{"formula": "orthorhombic Y₃IrO₇", "sg": "C222₁", "xc": "mBEEF", "remark": "not the ground state", "net magnetic moment μ [μB per atom]": 0.18}
{"formula": "Ba2CoN2", "sg": "I4/mmm", "xc": "HSE06 hybrid DFT", "net magnetic moment μ [μB per atom]": 0.20}
{"formula": "tetragonal VCo₄Ga₃ (100)", "sg": "I4/mmm", "case": "film thickness 4.0 Å", "xc": "DFT (PBEsol)", "net magnetic moment μ [μB per atom]": 0.00}
{"formula": "GdCrO₄", "case": "thin (110)-oriented layer, approx. thickness 10 Å, Se instead of the outermost O", "xc": "DFT (PBEsol)", "net magnetic moment μ [μB per atom]": 1.33}
{"formula": "delta-Mn₂GeO₄ (010)", "case": "film thickness 4.6 Å", "xc": "HSE06 hybrid DFT", "remark": "not the ground state", "net magnetic moment μ [μB per atom]": 1.43}
{"formula": "inverse Heusler Mn₂FeAl (110)", "case": "film thickness 8.0 Å", "xc": "DFT (PBEsol)", "remark": "doubtful", "net magnetic moment μ [μB per atom]": 0.49}
{"formula": "tetragonal Fe₃Pt₂Ni (101)", "sg": "P4/mmm", "case": "film thickness 10.3 Å", "xc": "HSE06 hybrid DFT", "net magnetic moment μ [μB per atom]": 1.92}
{"formula": "hexagonal LaCo₂", "sg": "P6/mmm", "xc": "HSE06 hybrid DFT", "remark": "doubtful: the cells may be in different spin or electronic states, so their differences needn't come from the stated change", "net magnetic moment μ [μB per atom]": 0.83}